Computed values

thortveitite-type indium germanate [C2/m]
functional: r2SCAN
B0: 150 GPa

Mn1 O8 P2 W1 [P21/m]
functional: r2SCAN+U
B0: 53 GPa